Computed values

## HfZrO<sub>4</sub> (#7), substitutional aluminum on the zirconium site, polar orthorhombic phase, Hf and Zr in alternate (001) planes, charge 0, spin 1/2, about C1 symmetry, nucleus: Zr with 7 O at 2.04 to 2.29 Å, 3.68 Å from the atom with the most spin
DFT-HSE06 results
remark: a lower, rearranged state exists; the isotropic part is numerically unsure by about 3 MHz; the isotropic part lacks core polarization
a<sub>iso</sub>(⁹¹Zr): 2.35 MHz

## monoclinic ZrO<sub>2</sub> (#14), oxygen-hydrogen pair (O<sub>i</sub>–H<sub>i</sub>), charge 0, spin 1/2, about C1 symmetry, nucleus: Zr with 8 O at 2.10 to 2.40 Å, 2.21 Å from the atom with the most spin
PBEsol on HSE06 geometries results
remark: this charge is never the stable one; the isotropic part is numerically unsure by about 3 MHz; the isotropic part lacks core polarization
a<sub>iso</sub>(⁹¹Zr): 7.95 MHz